DFT results

compound & space group & method & result \\
\hline
BiCo₄O₈ & No. 12 & r²SCAN+U & elastic constant (C46) -8.0 GPa \\
Sr₂Pd₃Ag & No. 166 & r2SCAN meta-GGA & elastic constant (C11) 127 GPa; elastic constant (C12) 56.2 GPa; elastic constant (C13) 55.8 GPa; elastic constant (C33) 139 GPa; elastic constant (C44) 26.9 GPa; elastic constant (C14) 7.0 GPa \\
Sc₂GeO₅ & No. 15 & r2SCAN meta-GGA & elastic constant (C11) 243 GPa; elastic constant (C12) 106 GPa; elastic constant (C13) 109 GPa; elastic constant (C22) 217 GPa; elastic constant (C23) 60.2 GPa; elastic constant (C33) 179 GPa \\
C₁₀H₂₀MgO₁₂ & No. 2 & r²SCAN+rVV10 & elastic constant (C45) -12.9 GPa; elastic constant (C46) 7.1 GPa; elastic constant (C56) -16.6 GPa \\
Sr₇Ir₄O₁₉ & No. 2 & r2SCAN meta-GGA & elastic constant (C11) 199 GPa; elastic constant (C12) 71.0 GPa; elastic constant (C13) 78.3 GPa; elastic constant (C22) 166 GPa; elastic constant (C23) 64.6 GPa; elastic constant (C33) 190 GPa \\
SrBi₂B₄O₁₀ & No. 2 & r2SCAN meta-GGA & elastic constant (C11) 146 GPa; elastic constant (C12) 26.5 GPa; elastic constant (C13) 53.4 GPa; elastic constant (C22) 71.7 GPa; elastic constant (C23) 32.9 GPa; elastic constant (C33) 155 GPa \\
CaFe₄(PO₄)₄ & No. 1 & r²SCAN+U & elastic constant (C11) 40.4 GPa; elastic constant (C12) 6.7 GPa; elastic constant (C13) 5.2 GPa; elastic constant (C22) 39.4 GPa; elastic constant (C23) 1.2 GPa; elastic constant (C33) 45.9 GPa \\
cubic perovskite CsCaH₃ & - & r2SCAN meta-GGA & elastic constant (C11) 51.9 GPa; elastic constant (C12) 11.3 GPa; elastic constant (C44) 21.0 GPa \\